DFT results

uranyl difluoride, S_F in a sheet, 1 in 14 | HSE (remark: doubtful: it includes the strain energy of another functional's geometry) | substitution energy 5.88 eV
Al4 Cu3 La2 Zn1 in P-4m2, neutral Vac_Al (site 2 of 3), 30-atom cell, from the pure elements | PET-OMat-S (machine-learned potential) | formation energy 2.07 eV
metallic rhodium, (001)-oriented slab, about 9 Å thick, with Ni for the outermost Rh | DFT-LDA | density of states within about 0.2 eV of the Fermi level 1.724 states/eV per atom | spin polarisation near the Fermi level -15.17 % | largest spin moment on one atom 0.560 μB
AgBSe2, Ge substituting for B in a sheet, 1 in 8 | HSE (remark: doubtful) | electron affinity 4.72 eV
beta-dimagnesium silicide, Pd_Mg, 1 in 32 | HSE (remark: doubtful: it includes the strain energy of another functional's geometry) | substitution energy 0.44 eV
C1 Ge1 Si1 Sn1(010) surface in Pmm2, 16.9 Å film | HSE12s (remark: doubtful) | density of states within about 0.2 eV of the Fermi level 0.202 states/eV per atom
MnFe3PtNi3 in P4mm, (110) surface, 5.5 Å film | HSE | work function 4.50 eV
Ni4 Sn2 Y1 Zn1(11-20) surface in R-3m, 8.4 Å film | r2SCAN+rVV10 | work function 4.42 eV
Al1 Ga1 Mn1 in Amm2 | AM05 | density of states within about 0.4 eV of the Fermi level 0.576 states/eV per atom | spin polarisation near the Fermi level 0.70 % | largest spin moment on one atom 1.370 μB
C2 Mo1 U1(001) surface in Pnma, 16.5 Å film | HSE | density of states within about 0.2 eV of the Fermi level 0.427 states/eV per atom
SrAuSi in P-3m1, Ca substituting for Sr, 1 in 18 | r2SCAN+SOC | substitution energy 0.10 eV
Ag2 Ca3 P4 Zn2 in P-3m1, Y_Ca (next to 3 Ag, 6 P and 3 Zn), 1 in 9 | BEEF-vdW | substitution energy 0.29 eV
MgIn2SnAs4 in I-42m | HSE | calculated widest gap near the Fermi level 0.987 eV | calculated gap between filled and empty levels 0.987 eV
magnesium carbodiimide in R-3m | DFT-LDA (remark: doubtful: it includes the strain energy of another functional's geometry) | formation energy -0.85 eV per atom [measured: formation enthalpy = -60.3 kcal/mol, or -0.654 eV/atom (298 K)]
N1 Ti1 Zr1 in C2/m, neutral Vac_N, 36-atom cell, from the pure elements | r²SCAN | formation energy 4.39 eV
Sn2 Sr1 Zn1(010) surface in P21/m, 11.3 Å film | BEEF-vdW | density of states within about 0.2 eV of the Fermi level 0.441 states/eV per atom